formula	space group	method	volume per atom [Å³ per atom]
ordered LiBa$_{0.5}$Ca$_{0.5}$P	#164	r2SCAN meta-GGA	22.1